| crystal | space group | theory | energy of formation [eV/atom] |
|---|---|---|---|
| Bi1 O6 Sr2 Ta1 | Fm-3m, cubic | SCAN | -2.67 |